Calculated properties

Q: What does r2SCAN on r2SCAN+rVV10 geometries give for a slab model of the monoclinic HfO2 (100) surface (P21/c, free-standing, 6 cation layers) (HF coverage of 1 per 27 Å² on each side) (remark: not checked against measurements; sensitive to the arrangement of H)?
A: The magnitude of the difference between its faces' vacuum levels is 0.00 eV.

Task: estimate the LDA on r2SCAN+rVV10 geometries result for a free-standing (111) film of 5 cation layers cut from monoclinic (P21/c) ZrO2 (with 3 HCl taken up on each face per 49 Å² cell) (remark: not checked against measurements; sensitive to the arrangement of H).
Answer: magnitude of the difference between its faces' vacuum levels 0.00 eV

Q: What does PBEsol on r2SCAN+rVV10 geometries give for a slab model of the monoclinic Hf0.5Zr0.5O2 (011) surface (P21/c, free-standing, 8 cation layers) (hafnium planes alternating with zirconium planes, each surface carrying 3 NH in place of 3 O per 38 Å² cell) (remark: not checked against measurements; sensitive to the arrangement of H)?
A: The magnitude of the difference between its faces' vacuum levels is 0.02 eV.